Computed values

PBE+D3(BJ) run on ordered In₀.₅Ga₀.₅Se (C2/m), 2D sheet, 3 layers thick finished: average nearest-neighbour interatomic distance = 2.580 Å, vertical height h between the lowest and highest atoms = 12.74 Å, average layer spacing d_avg = 4.686 Å